Crystal & System & Functional & Remark & E_seg (vs. film center, < 0 favorable) [eV per Nd] \\
\hline
unsupported 6-cation-layer (100) slab cleaved from ferroelectric o-Hf₀.₅Zr₀.₅O₂ (Pca21) & polarization along c, layer-ordered Hf/Zr, 1×2 surface cell, clean faces, 2 Nd on Hf sites and 1 O vacancy per 51 Å², dopants in the second cation layer on the side whose vacuum level was lower in the undoped film & r2SCAN+rVV10 & this method missed its lab check; the doped film is only metastable; the doped film is only metastable with the dopants in the middle & -0.042 \\